Computed values

r²SCAN gives SrInAlO4 (C2/c) a ρ of 4.85 g/cm^3, an energy above the convex hull of competing phases of 31 meV/atom and a crystal binding energy relative to isolated atoms of 5.49 eV per atom.
r²SCAN predicts that Ti4CO4 (C2/m) has a ρ of 4.70 g/cm^3, an energy above the convex hull of competing phases of -18 meV/atom, a crystal binding energy relative to isolated atoms of 6.84 eV per atom and a density of states at the Fermi energy of 0.38 per eV per atom.
GGA-PBEsol gives Nd3Tb3CrSbTe (P-6) a ρ of 8.06 g/cm^3, an energy above the convex hull of competing phases of 118 meV/atom and a density of states at the Fermi energy of 0.99 per eV per atom.
r²SCAN gives Cu2TaAl (Cm) a ρ of 10.13 g/cm^3, an energy above the convex hull of competing phases of 93 meV/atom, a crystal binding energy relative to isolated atoms of 4.99 eV per atom and a density of states at the Fermi energy of 0.50 per eV per atom.